* BaZnF4(010) grown on KZnF3(110): r2SCAN+rVV10 with HSE06 band edges valence band offset E_v(film) − E_v(substrate) -0.319 eV, conduction band offset E_c(film) − E_c(substrate) 0.470 eV
* Fd-3m Lu2Sn2O7(110) on Pm-3m BaSnO3(110): r2SCAN+rVV10 with HSE06 band edges valence band offset E_v(film) − E_v(substrate) -0.272 eV, conduction band offset E_c(film) − E_c(substrate) 1.60 eV
* monoclinic Ga2O3(100) grown on BaPdS2(110): r2SCAN+rVV10 with HSE06 band edges valence band offset E_v(film) − E_v(substrate) -3.38 eV, conduction band offset E_c(film) − E_c(substrate) -0.416 eV
* Ca2Ga2O5(010) grown on NaMgF3(001): r2SCAN+rVV10 with HSE06 band edges valence band offset E_v(film) − E_v(substrate) 3.38 eV, conduction band offset E_c(film) − E_c(substrate) -2.23 eV
* Fd-3m ZnGa2O4(110) on F-43m InP(110): r2SCAN+rVV10 with HSE06 band edges valence band offset E_v(film) − E_v(substrate) -2.44 eV, conduction band offset E_c(film) − E_c(substrate) 0.602 eV
* AlNbO4(110) grown on Sr2SnS4(100): r2SCAN+rVV10 with HSE06 band edges valence band offset E_v(film) − E_v(substrate) -1.67 eV, conduction band offset E_c(film) − E_c(substrate) -0.136 eV
* I41/amd ZrSiO4(110) on P42/mbc SeO2(100): r2SCAN+rVV10 with HSE06 band edges valence band offset E_v(film) − E_v(substrate) 0.462 eV, conduction band offset E_c(film) − E_c(substrate) 1.93 eV
* AlTaO4(010) grown on Ca4As2O(001): r2SCAN+rVV10 with HSE06 band edges valence band offset E_v(film) − E_v(substrate) -3.11 eV, conduction band offset E_c(film) − E_c(substrate) 0.00890 eV
* MnS(100) grown on rhombohedral Al2O3(11-23), coincidence cell 2: r2SCAN+rVV10 with HSE06 band edges valence band offset E_v(film) − E_v(substrate) 3.19 eV, conduction band offset E_c(film) − E_c(substrate) -2.19 eV
* InSe(0001) (P63/mmc) grown on Ge(111): r2SCAN+rVV10 with HSE06 band edges valence band offset E_v(film) − E_v(substrate) -0.868 eV, conduction band offset E_c(film) − E_c(substrate) -0.417 eV
* HfSiO4(100) grown on Li2Se(110): r2SCAN+rVV10 with HSE06 band edges valence band offset E_v(film) − E_v(substrate) -2.99 eV, conduction band offset E_c(film) − E_c(substrate) 0.619 eV
* MgWO4(010) grown on ZnSb2O6(100): r2SCAN+rVV10 with HSE06 band edges valence band offset E_v(film) − E_v(substrate) 0.696 eV, conduction band offset E_c(film) − E_c(substrate) 2.70 eV
* SrBi2O4(100) grown on PbBrF(001): r2SCAN+rVV10 with HSE06 band edges valence band offset E_v(film) − E_v(substrate) 2.10 eV, conduction band offset E_c(film) − E_c(substrate) 2.37 eV
* MgAl2O4(100) grown on FeAs2(101): r2SCAN+rVV10 with HSE06 band edges valence band offset E_v(film) − E_v(substrate) -3.31 eV, conduction band offset E_c(film) − E_c(substrate) 2.64 eV
* LaCrO3(100) grown on SrTiO3(110): r2SCAN+rVV10 with HSE06 band edges valence band offset E_v(film) − E_v(substrate) 0.686 eV, conduction band offset E_c(film) − E_c(substrate) 1.76 eV
* BaMgF4(010) grown on Ge(100), coincidence cell 2: r2SCAN+rVV10 with HSE06 band edges valence band offset E_v(film) − E_v(substrate) -6.43 eV, conduction band offset E_c(film) − E_c(substrate) 2.36 eV